Calculated properties

Calculations on SrMg2Bi2 [P-3m1] with PBE yield a mass per unit volume of 5.630 g/cm3, a ⟨d_NN⟩ of 3.065 Å, a cell parameter a of 4.851 Å, a cell parameter along the c axis of 8.022 Å and an avg. NN distance at the Bi site (4 neighbors) of 2.971 Å.